crystal & space group & case & theory & remark & result \\
\hline
In$_3$SbP$_2$As$_2$ & Amm2 & - & AM05 & - & D(E) averaged from about 0.2 eV below to about 0.2 eV above E$_F$ 0.247 states/eV per atom \\
ordered Sn$_{0.4}$Si$_{0.1}$Ge$_{0.5}$ & Imm2 & -2% biaxial strain in the (010) plane & r2SCAN meta-GGA & - & unit-cell parameter a 4.151 angstrom; cell length b 4.307 angstrom; unit-cell edge length c 29.60 angstrom; ρ$_{calc}$ 5.434 g/cc; average nearest-neighbor distance ⟨d$_{NN}$⟩ 2.538 angstrom; minimum first-shell distance around Si 2.445 angstrom \\
RhPtMo$_6$ & Pm$\bar{3}$ & - & DFT (PBEsol) & without LO-TO splitting & maximum zone-center phonon frequency (no LO-TO splitting) 272 cm⁻¹ \\
Sr3BN3 & P4/mmm & - & rev-vdW-DF2 & doubtful: it includes the strain energy of another functional's geometry & formation enthalpy -1.1 eV/atom \\